Calculated properties

DFT (r2SCAN) gives SnPt2Pd2 (space group C2/m, No. 12) an electrons per atom (filled shells, Sn 5p) of 2.6 and a band centre from the Fermi level (filled shells, Sn 5p) of -4.60 eV.

r2SCAN+rVV10 predicts that AgTeSeCl (space group P21/c, No. 14) has an electrons per atom (filled shells, Se 4p) of 4.3, a band centre from the valence band top (filled shells, Se 4p) of -3.05 eV, an electrons per atom (filled shells, Cl 3p) of 5.6 and a band centre from the valence band top (filled shells, Cl 3p) of -2.80 eV.

DFT (r2SCAN) gives Sc8C3NS4 (space group R-3m, No. 166) an electrons per atom (filled shells, S 3p) of 4.8 and a band centre from the Fermi level (filled shells, S 3p) of -4.62 eV.

DFT (r2SCAN) gives TiAg2SiO5 (space group P4/nmm, No. 129) an electrons per atom (filled shells, Ag 4d) of 9.9, a band centre from the valence band top (filled shells, Ag 4d) of -1.96 eV, an electrons per atom (filled shells, Ti 3d) of 2.0, a band centre from the valence band top (filled shells, Ti 3d) of -4.16 eV, an electrons per atom (filled shells, Si 3p) of 0.9 and a band centre from the valence band top (filled shells, Si 3p) of -5.53 eV.